Calculated properties

Task: estimate the PBE+D3(BJ) result for LiICl2 (space group R-3m) (at 3 GPa).
Answer: change in volume -17.12 %